Formula  Space group  Case  Theory  Remark  Result
0.25 ML O(hcp)/Ru(0001)-(2×2)  -  surface O atom (bonded to 3 Ru, and to Ga of the adsorbate; 0.1 Å above the adsorbate-free surface's top heavy atom) beside intact adsorbed GaCl3, coverage 0.99 per nm²  r²SCAN ΔSCF on r²SCAN+rVV10 geometries  its lab check passed, but had no case like this; at best metastable, as a reacted form is lower  binding energy of the O 1s photoemission line (zero at the Fermi level, calibrated using one measured line) 530.78 eV
ferroelectric LiNbO$_3$  R3c  substitutional Ir on the Li site  r2SCAN  the spin is unsure  number of unpaired electrons (q = +6) 2; number of unpaired electrons (q = +5) 3; number of unpaired electrons (q = +4) 2; number of unpaired electrons (q = +3) 1; number of unpaired electrons (q = +2) 0.0; number of unpaired electrons (q = -2) 0.0